First-principles data

Q: What does DFT (r2SCAN) give for Ga$_{3}$As$_{2}$Sb (P3m1)?
A: The shear modulus (Hill average) is 40.55 GPa, the Young's modulus (Hill average) is 100.3 GPa, the elastic constant C11 is 122.7 GPa, the elastic constant C12 is 37.07 GPa, the elastic constant C13 is 29.84 GPa and the elastic constant C33 is 134.7 GPa.

Q: What does PET-MAD-S 1.6 (machine-learned potential) give for CuAlTe$_{2}$ (copper aluminium ditelluride) (R-3m)?
A: The shear modulus (Hill average) is 21.42 GPa, the Young's modulus (Hill average) is 57.68 GPa, the elastic constant C11 is 102.9 GPa, the elastic constant C12 is 43.43 GPa, the elastic constant C13 is 42.09 GPa and the elastic constant C33 is 101.8 GPa.

Task: estimate the MACE-MPA-0 (machine-learned potential) result for Sn$_{2}$Pb$_{2}$SeTe$_{3}$ (P4/mmm).
Answer: shear modulus (Hill average) 20.16 GPa, Young's modulus (Hill average) 51.57 GPa, elastic constant C11 64.37 GPa, elastic constant C12 38.91 GPa, elastic constant C13 11.55 GPa and elastic constant C33 97.24 GPa

Task: estimate the MACE-MPA-0 (machine-learned potential) result for CuRh$_{4}$Ta$_{2}$Ti$_{3}$ (P4mm).
Answer: shear modulus (Hill average) 59.03 GPa, Young's modulus (Hill average) 160.7 GPa, elastic constant C11 280.9 GPa, elastic constant C12 126.8 GPa, elastic constant C13 163.4 GPa and elastic constant C33 273.6 GPa

Task: estimate the PET-OMat-S (machine-learned potential) result for RuCu (Pm-3m).
Answer: shear modulus (Hill average) 67.61 GPa, Young's modulus (Hill average) 183.2 GPa, elastic constant C11 229.0 GPa, elastic constant C12 200.4 GPa, elastic constant C44 163.2 GPa and Poisson's ratio (Hill average) 0.355

Task: estimate the DFT (PBEsol) result for GaBP$_{2}$ (P3m1).
Answer: shear modulus (Hill average) 81.89 GPa, Young's modulus (Hill average) 197.4 GPa, elastic constant C11 218.3 GPa, elastic constant C12 52.03 GPa and elastic constant C13 40.66 GPa

Q: What does PET-OMAD-S (machine-learned potential) give for Al$_{4}$GaIn$_{2}$As$_{7}$ (Imm2)?
A: The shear modulus (Hill average) is 31.61 GPa, the Young's modulus (Hill average) is 81.04 GPa, the Poisson's ratio (Hill average) is 0.282, the Vickers hardness (empirical estimate) is 4.774 GPa, the longitudinal speed of sound in a polycrystal is 4.779 km/s and the transverse speed of sound in a polycrystal is 2.635 km/s.

Q: What does SevenNet-l3i5 (machine-learned potential) give for HfSiC$_{2}$ (R3m) (remark: doubtful: the cell is unstable against strain in DFT)?
A: The shear modulus (Hill average) is 59.91 GPa, the Young's modulus (Hill average) is 160.4 GPa, the elastic constant C11 is 282.4 GPa, the elastic constant C12 is 116.7 GPa, the elastic constant C13 is 98.23 GPa and the elastic constant C33 is 305.4 GPa.

Task: estimate the vdW-DF-cx result for Mg2PI (R3m).
Answer: shear modulus (Hill average) 8.49 GPa, Young's modulus (Hill average) 23.04 GPa, elastic constant C11 60.70 GPa, elastic constant C12 32.44 GPa and elastic constant C13 9.82 GPa

Task: estimate the SevenNet-0 (machine-learned potential) result for NiPtSi (F-43m).
Answer: shear modulus (Hill average) 27.56 GPa, Young's modulus (Hill average) 78.73 GPa, elastic constant C11 212.1 GPa, elastic constant C12 169.4 GPa, elastic constant C44 32.68 GPa and Poisson's ratio (Hill average) 0.428

Q: What does PET-MAD-S 1.6 (machine-learned potential) give for GaAuPAs (R3m)?
A: The shear modulus (Hill average) is 26.13 GPa, the Young's modulus (Hill average) is 70.36 GPa, the elastic constant C11 is 106.3 GPa, the elastic constant C12 is 46.77 GPa, the elastic constant C13 is 61.00 GPa and the elastic constant C33 is 157.1 GPa.

Q: What does MACE-MPA-0 (machine-learned potential) give for GaVP (P-62m)?
A: The shear modulus (Hill average) is 19.25 GPa, the Young's modulus (Hill average) is 54.73 GPa, the elastic constant C11 is 158.8 GPa, the elastic constant C12 is 114.1 GPa, the elastic constant C13 is 85.96 GPa and the elastic constant C33 is 156.5 GPa.